We ran r2SCAN+rVV10 on Cs₃CaGe₂Cl₉ (P3̄m1) and found that its EFG V_zz (Ca) is -0.029 ×10²¹ V/m², its EFG asymmetry (Ca) is 0.00, its Ca quadrupolar coupling magnitude is 0.028 MHz, its max. NQR freq. (Ca) is 0.006 MHz, its EFG V_zz (Ge) is 0.111 ×10²¹ V/m² and its EFG asymmetry (Ge) is 0.00. We ran r2SCAN meta-GGA on Sc3TaCo4 (Pmmm) and found that its DOS at the Fermi level is 0.32 per eV per atom. We ran r2SCAN meta-GGA on LaPdSiN (P4/nmm) and found that its interband part of Im ε(ω) at a photon energy of 0.5 eV is 25, its interband part of Im ε(ω) at a photon energy of 0.75 eV is 29, its interband part of Im ε(ω) at a photon energy of 1 eV is 12, its interband part of Im ε(ω) at a photon energy of 1.25 eV is 7.4, its interband part of Im ε(ω) at a photon energy of 1.5 eV is 6.2 and its interband part of Im ε(ω) at a photon energy of 2 eV is 6.0. When InCl₄ (C2/m) is calculated with HSE06 hybrid DFT, the calculated lowest direct bandgap is 4.27 eV and the calculated band gap with SOC is 4.24 eV.